DFT results

C2H5SH(ads) on clean Re(0001), undissociated, 0.95 molecules/nm²; r2SCAN+rVV10 (remark: at best metastable, as a reacted form is lower in r2SCAN+rVV10); shortest bond from adsorbate S to surface Re: 2.37 angstrom; largest change in d(S–H) from the free to the adsorbed molecule: 0.023 angstrom; largest change in d(S–C) from the free to the adsorbed molecule: 0.016 angstrom